DFT results

HISS predicts that O-deficient site (V_O) with 2 H added, close to the a-SiO$_{2}$/a-InGaZnO$_{4}$ interface (0.7 Å into the amorphous InGaZnO4 from interface 2) (remark: one site in one model; shallow levels aren't counted; the passivant doesn't stay bonded at the defect; includes a wider rearrangement of the stack; its depth differs with its charge) has a stable charge state q at E$_{F}$ = E$_{V}$ (amorphous InGaZnO$_{4}$) of 4 e and a q(E$_{F}$ = E$_{CBM}$), a-InGaZnO$_{4}$ of 2 e.
r²SCAN predicts that a single oxygen vacancy flanked by 2 N that substitute for 2 O, near the interface of amorphous Al$_{2}$O$_{3}$ on amorphous InGaZnO$_{4}$ (0.7 Å into the amorphous InGaZnO4 from interface 2) (remark: one site in one model; shallow levels aren't counted; the defect moves or rebonds away from this site; includes a wider rearrangement of the stack) has a stable charge state q at E$_{F}$ = E$_{V}$ (amorphous InGaZnO$_{4}$) of 4 e and a q(E$_{F}$ = E$_{CBM}$), a-InGaZnO$_{4}$ of 0.00 e.